When V_As in ordered AlAs0.5P0.5 in P-4m2 is calculated with r²SCAN with HSE06 band edges (remark: further charges may be stable), the charge-state transition level (1+/3+) referenced to the VBM is 0.25 eV, the charge-state transition level (1+/3+) under the CBM is 1.67 eV, the charge-state transition level (0/1+) referenced to the VBM is 1.31 eV, the charge-state transition level (0/1+) under the CBM is 0.61 eV, the charge-state transition level (1-/0) referenced to the VBM is 1.42 eV and the charge-state transition level (1-/0) under the CBM is 0.50 eV. When Ni_Ag in Ag3BO3 (silver orthoborate) in R-3c is calculated with hybrid DFT (HSE06), the charge-state transition level (0/1+) referenced to the VBM is 1.34 eV and the charge-state transition level (0/1+) under the CBM is 0.87 eV. We ran r²SCAN+rVV10 with HSE06 band edges on S_Ge in ordered GeSe0.875S0.125 in P-1 (atomic position 2i: 0.35, 0.46, 0.12) (remark: further charges may be stable) and found that its charge-state transition level (2-/0) referenced to the VBM is 0.66 eV and its charge-state transition level (2-/0) under the CBM is 0.75 eV. When V_Ag in AgInGeTe4 in I-4 is calculated with DD-RSH-CAM, the charge-state transition level (1-/0) referenced to the VBM is 0.03 eV and the charge-state transition level (1-/0) under the CBM is 1.37 eV.